Calculated properties

Si(100)-(2×1) with one NH2 and one H coadsorbed on each dimer in a non-alternating arrangement along the row, surface Si atom (bonded to N and Si, and to F and Cl of the adsorbate; 0.5 Å above the adsorbate-free surface's top heavy atom) beside reacted ClF3 (split into Cl (on Si) and 3 × F (on Si)), coverage 0.85 per nm² / r2SCAN ΔSCF on r2SCAN+rVV10 geometries (remark: other products may be lower) / core-level Si 2p3/2 binding energy (from the vacuum level of the adsorbate-free surface, calibrated to one measured line): 106.36 eV / core-level Si 2p3/2 binding-energy shift (relative to the substrate's own line): 3.11 eV / initial-state part of the Si 2p3/2 shift (relative to the substrate's own line): 1.69 eV / final-state (screening) part of the Si 2p3/2 shift (relative to the substrate's own line): 1.42 eV
amorphous SiO2 with 4.1 OH per nm², Si atom (in a molecule with no bond to the surface; bonded to 3 O and C) of intact adsorbed Si(nPr)(OMe)3, coverage 0.69 per nm² / PBEsol ΔSCF on r2SCAN+rVV10 geometries (remark: its lab check passed, but had no case like this; one small patch, and a learned potential made the glass; the surface is metastable, as it has a lower form) / core-level Si 2p3/2 binding energy (from the vacuum level of the adsorbate-free surface, calibrated to one measured line): 107.32 eV / core-level Si 2p3/2 binding-energy shift (relative to the substrate's own line): -1.27 eV
clean NiSi(010) (Pnma setting, b the shortest axis), surface Si atom (bonded to 4 Ni and Si, and to Al of the adsorbate; 0.2 Å above the adsorbate-free surface's top heavy atom) beside reacted AlMe2(OiPr) (split into C4H10AlO (on Ni and Si) and CH3 (on Si)), coverage 0.44 per nm² / RPBE ΔSCF on r2SCAN+rVV10 geometries (remark: its lab check passed, but had no case like this; the thin slab distorts; the surface is metastable, as it has a lower form; other products may be lower) / core-level Si 2p3/2 binding energy (from the Fermi level, calibrated to one measured line): 98.84 eV / core-level Si 2p3/2 binding-energy shift (relative to the substrate's own line): -0.84 eV